Computed values

Task: estimate the DFT-PBE result for A15 Zr3Hg.
Answer: enthalpy of formation -0.19 eV atom⁻¹

Task: estimate the DFT-r2SCAN result for cubic RuVTe (F-43m, #216).
Answer: enthalpy of formation -0.20 eV atom⁻¹

Q: What does DFT-r2SCAN give for GdPd2Ga3 (P6/mmm)?
A: The enthalpy of formation is -0.77 eV atom⁻¹.

Q: What does DFT-r2SCAN give for rhombohedral CaGa2Bi2 (R-3m, #166)?
A: The enthalpy of formation is -0.38 eV atom⁻¹.

As measured, Ba3N2 (phase not stated) has a formation enthalpy of -90.7 kcal/mol (298 K).
Q: What does DFT-r2SCAN give for rhombohedral Ba3N2 (R-3c, #167)?
A: The enthalpy of formation is -0.50 eV atom⁻¹.

Task: estimate the DFT-r2SCAN result for orthorhombic Fe8Rh3Al (Imm2, #44).
Answer: enthalpy of formation -0.27 eV atom⁻¹

Q: What does DFT-PBE give for SrPt2As2 (P4/nmm)?
A: The enthalpy of formation is -0.76 eV atom⁻¹.

Task: estimate the r2SCAN+rVV10 result for Cs3SbF6 (I4).
Answer: enthalpy of formation -2.81 eV atom⁻¹

Task: estimate the HSEsol result for tetragonal Cs2PdBr5 (I4/mmm, #139).
Answer: enthalpy of formation -1.25 eV atom⁻¹

Task: estimate the r2SCAN+rVV10 result for hexagonal Ni2SeBr2 (P63/mmc, #194).
Answer: enthalpy of formation -0.56 eV atom⁻¹

Q: What does DFT-r2SCAN give for tetragonal Cs2TcF7 (P4/nmm, #129)?
A: The enthalpy of formation is -2.56 eV atom⁻¹.

Task: estimate the r2SCAN+U result for LiFeCrNbO6 (R3).
Answer: enthalpy of formation -2.43 eV atom⁻¹

Task: estimate the r2SCAN0 result for cubic Rb2MgBeF6 (Fm-3m, #225).
Answer: enthalpy of formation -3.34 eV atom⁻¹

Task: estimate the DFT-r2SCAN result for monoclinic NiZr4S8 (C2/m, #12).
Answer: enthalpy of formation -1.62 eV atom⁻¹

Task: estimate the DFT-HSE06 result for trigonal Ba2H3I (P-3m1, #164).
Answer: enthalpy of formation -0.99 eV atom⁻¹

Q: What does DFT-r2SCAN give for elpasolite Cs2KInF6 (Fm-3m)?
A: The enthalpy of formation is -3.02 eV atom⁻¹.